Computed values

## Si<sub>2</sub>H<sub>6</sub> on unpassivated TiN(100), associative (non-dissociative) adsorption at 0.86 nm⁻²
r2SCAN+rVV10 results
length of the shortest adsorbate-to-surface H-Ti bond: 1.95 angstrom
length of the shortest adsorbate-to-surface Si-N bond: 1.75 angstrom
largest Δd(Si-H) on adsorption: 0.182 angstrom
largest-magnitude change in Si-Si bond length on adsorption (signed): 0.003 angstrom